clean Pd(111), surface Pd atom (bonded to 9 Pd, and to 2 Si of the adsorbate; 0.1 Å above the adsorbate-free surface's top heavy atom) beside reacted Si2H6 (split into 2 × SiH (on Pd) and 4 × H (on Pd)), areal coverage of 0.95 per square nanometer by r²SCAN+rVV10 (remark: other products may be lower) -> smallest bond length d(Pd–Pd) 2.73 Å, Pd-Pd bond length (max) 2.86 Å, shortest surface–adsorbate Pd–Si distance 2.28 Å, maximum bond length r_max(Pd–Si_ads) 2.29 Å